Simulation summary

We ran r²SCAN on ScMgPd<sub>4</sub>Ga<sub>2</sub> (P4/mmm) and found that its plasma frequency is 6.17 eV, its rms Fermi velocity is 7.04 ×10⁵ m/s, its resistivity times mean free path is 9.39 ×10⁻¹⁶ Ω m², its lowest plasma frequency is 5.39 eV, its highest plasma frequency is 6.52 eV and its resistivity times mean free path along best axis is 8.80 ×10⁻¹⁶ Ω m².

We ran r²SCAN on Nb<sub>2</sub>Al<sub>3</sub> (Fdd2) and found that its plasma frequency is 3.24 eV, its rms Fermi velocity is 3.54 ×10⁵ m/s, its resistivity times mean free path is 17.3 ×10⁻¹⁶ Ω m², its lowest plasma frequency is 3.00 eV, its highest plasma frequency is 3.44 eV and its resistivity times mean free path along best axis is 15.6 ×10⁻¹⁶ Ω m².

When TiRuB (Pbam) is calculated with r²SCAN, the plasma frequency is 2.20 eV, the rms Fermi velocity is 2.72 ×10⁵ m/s, the resistivity times mean free path is 29.6 ×10⁻¹⁶ Ω m², the lowest plasma frequency is 1.16 eV, the highest plasma frequency is 3.09 eV and the resistivity times mean free path along best axis is 15.7 ×10⁻¹⁶ Ω m².

We ran r2SCAN+rVV10 on Cs<sub>2</sub>PbAs<sub>2</sub>S<sub>6</sub> (P-3m1) and found that its plasma frequency is 0.41 eV, its rms Fermi velocity is 2.38 ×10⁵ m/s, its resistivity times mean free path is 869 ×10⁻¹⁶ Ω m², its lowest plasma frequency is 0.19 eV, its highest plasma frequency is 0.48 eV and its resistivity times mean free path along best axis is 630 ×10⁻¹⁶ Ω m².

When EuTiV<sub>2</sub>O<sub>8</sub> (C2) is calculated with r²SCAN, the plasma frequency is 0.90 eV, the rms Fermi velocity is 0.85 ×10⁵ m/s, the resistivity times mean free path is 85.9 ×10⁻¹⁶ Ω m², the lowest plasma frequency is 0.25 eV, the highest plasma frequency is 1.18 eV and the resistivity times mean free path along best axis is 61.4 ×10⁻¹⁶ Ω m².

When ScMg<sub>3</sub>Ir<sub>8</sub> (P3m1) is calculated with r²SCAN, the plasma frequency is 3.95 eV, the rms Fermi velocity is 4.16 ×10⁵ m/s, the resistivity times mean free path is 13.8 ×10⁻¹⁶ Ω m², the lowest plasma frequency is 3.43 eV, the highest plasma frequency is 4.19 eV and the resistivity times mean free path along best axis is 12.7 ×10⁻¹⁶ Ω m².

When Mn2PdN (Pmmn) is calculated with r²SCAN, the plasma frequency is 2.74 eV, the rms Fermi velocity is 3.63 ×10⁵ m/s, the resistivity times mean free path is 25.9 ×10⁻¹⁶ Ω m², the lowest plasma frequency is 2.39 eV, the highest plasma frequency is 2.92 eV and the resistivity times mean free path along best axis is 23.7 ×10⁻¹⁶ Ω m².

We ran r²SCAN on Pd<sub>2</sub>NiAl (Fm-3m) and found that its plasma frequency is 4.38 eV, its rms Fermi velocity is 4.08 ×10⁵ m/s and its resistivity times mean free path is 11.1 ×10⁻¹⁶ Ω m².

When Y<sub>2</sub>AuGa<sub>3</sub> (Fmmm) is calculated with r²SCAN, the plasma frequency is 3.76 eV, the rms Fermi velocity is 5.04 ×10⁵ m/s, the resistivity times mean free path is 18.9 ×10⁻¹⁶ Ω m², the lowest plasma frequency is 3.01 eV, the highest plasma frequency is 4.78 eV and the resistivity times mean free path along best axis is 12.1 ×10⁻¹⁶ Ω m².

When Y<sub>2</sub>NiPt<sub>4</sub>Si<sub>3</sub> (P-4m2) is calculated with r²SCAN, the plasma frequency is 3.95 eV, the rms Fermi velocity is 4.12 ×10⁵ m/s, the resistivity times mean free path is 13.8 ×10⁻¹⁶ Ω m², the lowest plasma frequency is 2.14 eV, the highest plasma frequency is 4.59 eV and the resistivity times mean free path along best axis is 10.4 ×10⁻¹⁶ Ω m².

We ran r²SCAN on BiSc<sub>8</sub>S<sub>4</sub> (I4/m) and found that its plasma frequency is 1.48 eV, its rms Fermi velocity is 1.94 ×10⁵ m/s, its resistivity times mean free path is 50.4 ×10⁻¹⁶ Ω m², its lowest plasma frequency is 1.47 eV, its highest plasma frequency is 1.48 eV and its resistivity times mean free path along best axis is 42.3 ×10⁻¹⁶ Ω m².

When Y5Ru3Ga2 (I213) is calculated with r²SCAN, the plasma frequency is 1.87 eV, the rms Fermi velocity is 2.20 ×10⁵ m/s and the resistivity times mean free path is 33.4 ×10⁻¹⁶ Ω m².